Simulation summary

substitutional fluorine impurity (F_O) in an amorphous oxide of In and Zn in the atomic ratio 1:1 / DD-PBE0 (remark: a learned potential made the glass; not checked against measurements) / O vacancy filling energy standard deviation across sites (½F2 as the source, initial charge +2, final charge +1, Fermi energy at the CBM): 0.38 eV